Within DD-PBE0 on HSE06 geometries, phosphorus at the oxygen position (PO) in rock salt magnesium oxide (charge +2, spin 1/2, about C2 symmetry) (remark: this charge is never the stable one) is found to have a summed spin population Σρ(Mg) of 0.14 electrons, a summed spin population Σρ(O) of 0.27 electrons and a summed spin population Σρ(P) of 0.59 electrons.
Within r2SCAN on HSE06 geometries, magnesium at the tin position (MgSn) in cassiterite (tin dioxide) (charge 0, spin 1, about C2v symmetry) is found to have a summed spin population Σρ(Mg) of -0.01 electrons, a summed spin population Σρ(O) of 2.05 electrons and a summed spin population Σρ(Sn) of -0.04 electrons.
The vacancy-magnesium pair (VN–MgSi) in β-silicon nitride (charge -2, spin 1/2, on the N site with 3 Si at a mean 1.73 Å, about Cs symmetry) was studied in PBEsol on HSE06 geometries, where its summed spin population Σρ(Mg) equals 0.08 electrons, its summed spin population Σρ(N) equals 0.29 electrons and its summed spin population Σρ(Si) equals 0.63 electrons.
Within DD-PBE0 on HSE06 geometries, a substitutional magnesium atom (MgSi) in c-silicon (charge +1, spin 3/2, about Td symmetry) is found to have a summed spin population Σρ(Mg) of 0.30 electrons and a summed spin population Σρ(Si) of 2.70 electrons.
Within r2SCAN on HSE06 geometries, the vacancy-magnesium pair (VZn–MgZn) in wurtzite zinc oxide (P6₃mc, hexagonal) (charge -1, spin 1/2, about Cs symmetry) is found to have a summed spin population Σρ(Mg) of 0.00 electrons, a summed spin population Σρ(O) of 0.91 electrons and a summed spin population Σρ(Zn) of 0.09 electrons.